Computed values

DFT (PBEsol) gives MgLa2FeO6 [C2/m] (at 6 GPa) a density of states within about 0.2 eV of the Fermi level of 0.509 states/eV per atom, a spin polarisation near the Fermi level of -100 % and a largest spin moment on one atom of 1.645 μB.
optPBE-vdW predicts that NiCo2Ti3Si3 [Cm] ((001) in-plane biaxial strain of +1.5%) has a density of states within about 0.2 eV of the Fermi level of 0.687 states/eV per atom.
OFR2 gives GaCo3 [Pm-3m] ((001) plane strained biaxially by +2%, remaining dimensions unchanged) a density of states within about 0.2 eV of the Fermi level of 0.882 states/eV per atom, a mean Fermi velocity of 2.250 10⁵ m/s, a spin polarisation near the Fermi level of -77.78 %, a largest spin moment on one atom of 1.461 μB, an energy relative to the unstrained cell of 8.320 meV/atom and a mean in-plane stress, positive in tension of 7.436 GPa.
r2SCAN meta-GGA gives GaNi2Pt [I-4m2] (at a pressure of 5 GPa) a density of states within about 0.2 eV of the Fermi level of 1.214 states/eV per atom and a mean Fermi velocity of 2.266 10⁵ m/s.
r2SCAN meta-GGA predicts that RuRb2F6 [P-3m1] has a density of states within about 0.2 eV of the Fermi level of 0.602 states/eV per atom, a spin polarisation near the Fermi level of -100 % and a largest spin moment on one atom of 1.324 μB.
rev-vdW-DF2 predicts that MgHf2C [R3m] (on the lattice of MgTi2C) has a density of states within about 0.2 eV of the Fermi level of 0.696 states/eV per atom and a mean Fermi velocity of 2.891 10⁵ m/s.
mBEEF predicts that Fe5Ta4Ti [P4/mmm] ((001) in-plane biaxial strain of -2.4%) (remark: doubtful) has a density of states within about 0.2 eV of the Fermi level of 0.644 states/eV per atom, a spin polarisation near the Fermi level of 58.28 % and a largest spin moment on one atom of 1.411 μB.
r2SCAN meta-GGA gives Sn2Ag5 [P-1] ((010) in-plane biaxial strain of +1.6%) a density of states within about 0.2 eV of the Fermi level of 0.303 states/eV per atom, an energy relative to the unstrained cell of 2.621 meV/atom and a mean in-plane stress, positive in tension of 1.350 GPa.
r2SCAN meta-GGA predicts that Fe2HfYCGe2 [Cm] (at a pressure of 5 GPa) has a density of states within about 0.2 eV of the Fermi level of 0.453 states/eV per atom.
DFT (PBEsol) gives HfPd3Si5 [Imm2] a density of states within about 0.2 eV of the Fermi level of 0.370 states/eV per atom.
LDA+U gives Al4In2LuY [P4/mmm] a density of states within about 0.2 eV of the Fermi level of 0.401 states/eV per atom.
HSE06 hybrid DFT predicts that Cr7Ge [Pm-3] (-2% biaxial strain in the (111) plane) has a density of states within about 0.2 eV of the Fermi level of 0.464 states/eV per atom, an energy relative to the unstrained cell of 9.414 meV/atom and a mean in-plane stress, positive in tension of -6.850 GPa.